| formula | space group | case | theory | WF [eV] |
|---|---|---|---|---|
| CsNb3Se3 | P21/m | (001) face | DFT (r2SCAN) | 3.07 |
| Sc2Al5Si | P4/mmm | (112) face | DFT (PBEsol) | 4.31 |
| YTcRu | Imma | (101) face | DFT (r2SCAN) | 2.63 |
| TaPt2 | Cmcm | (010) face | DFT (r2SCAN) | 4.98 |